MgPbS2 in C2/m by mBEEF -> electron effective mass m* 0.35 m_e
MgPbSnSe3 in P3m1, (11-20) surface, 4.1 Å film by DFT (r2SCAN) -> surface formation energy 0.16 J m-2
K2NaBP2 in C2/m, Rb substituting for K (6-fold site), 1 in 12 by DFT (r2SCAN) -> cell length a 12.55 Å, length of lattice vector b 4.986 Å, lattice parameter c 12.12 Å, mean dopant–neighbour distance over the 6 closest atoms 3.392 Å, relative change in volume per atom 0.814 %
HfVS2Se2 in Pm, two-dimensional structure, 2L by rVV10 -> total magnetic moment per atom 0.18 μ_B/atom